Simulation summary

PBEsol predicts that a neutral missing titanium atom (V(Ti)) (site 1 of 2) in NZP-type CaTi4P6O24 (cell size N_atoms = 35) has a mean outward displacement of first-shell atoms from the defect site of 0.162 Å and a largest atomic shift in the host crystal of 0.515 Å.
PBEsol gives a neutral missing tin atom (V(Sn)) in Sn2SeTe [R-3m] (cell size N_atoms = 28) a mean outward displacement of first-shell atoms from the defect site of 0.042 Å and a largest atomic shift in the host crystal of 0.138 Å.
r2SCAN gives a neutral Ca vacancy in Ca2PbO4 [Pbam] (28-atom cell) a mean outward displacement of first-shell atoms from the defect site of 0.167 Å and a largest atomic shift in the host crystal of 0.285 Å.
PBEsol gives a neutral C-on-Si antisite in TiSiC2 [P3m1] (36-atom cell) a mean outward displacement of first-shell atoms from the defect site of -0.244 Å and a largest atomic shift in the host crystal of 0.275 Å.